Computed values

Compound & Space group & Method & Remark & Formation energy per atom [eV/atom] \\
\hline
HfSnTe4 & P2/m & MACE-MPA-0 (machine-learned potential) & doubtful: it includes the strain energy of another functional's geometry & -0.48 \\
MgCu3O4 & P3m1 & GGA-PBEsol & - & -1.01 \\
Cu1 Ni1 Sn2 & Pmma, #51 & SevenNet-l3i5 (machine-learned potential) & - & -0.13 \\
Ni1 Pd1 Ru1 Si6 & I4mm, #107 & GGA-PBE & - & -0.31 \\
TiNbRu4RhAl3 & Amm2 & GGA-PBEsol & - & -0.68 \\
O6 Sn1 Sr1 Ti2 & P4/mmm, #123 & SCAN & doubtful: it includes the strain energy of another functional's geometry & -2.98 \\
Au1 Ni7 & Fm-3m, #225 & MACE-MPA-0 (machine-learned potential) & - & 0.09 \\
Au2ZnSiSe4 & I-4 & LDA & - & -0.21 \\
In4 Pb1 Te3 & I4/mcm, #140 & PET-OMAD-S (machine-learned potential) & - & -0.21 \\
B1 Cu2 Ga1 Te4 & I-4, #82 & vdW-DF-cx & doubtful: it includes the strain energy of another functional's geometry & -0.01 \\
Al1 B1 N2 & P3m1, #156 & GGA-PBE & - & -0.91 \\
Ge2 Ir1 Pt3 Si2 & Pm, #6 & GGA-PBEsol & doubtful: it includes the strain energy of another functional's geometry & -0.60 \\
C4 Si3 Ta1 & P3m1, #156 & RPBE & doubtful: it includes the strain energy of another functional's geometry & -0.05 \\
As1 Ba1 Mg2 P1 & P4mm, #99 & PET-OMat-S+D3(BJ) (machine-learned potential) & - & -0.83 \\
Al1 N1 Ti1 & P31m, #157 & MACE-MPA-0 (machine-learned potential) & - & -0.92 \\
HgZn3S2Te2 & P3m1 & GGA-PBEsol & - & -0.40 \\
Al4 As3 Sb1 & Cm, #8 & SCAN & doubtful: it includes the strain energy of another functional's geometry & -0.46 \\
Al4 In2 N1 P5 & Cm, #8 & AM05 & doubtful: it includes the strain energy of another functional's geometry & -0.36 \\
C4 Pb1 Si4 Sn1 & P3m1, #156 & GGA-PBE & - & 0.31 \\
NbTaN2 & P-3m1 & GGA-PBE & - & -0.96 \\
MgV2O4 & Imma & GGA-PBEsol & doubtful: it includes the strain energy of another functional's geometry & -2.37 \\
Cd1 Mg1 Te4 Zn2 & P-4m2, #115 & GGA-PBE & - & -0.55 \\
Cd6 S3 Se1 Te2 & P3m1, #156 & PET-OMat-S (machine-learned potential) & - & -0.55 \\
Ba1 Cr2 O8 P2 & P1, #1 & PBE+U & - & -2.77 \\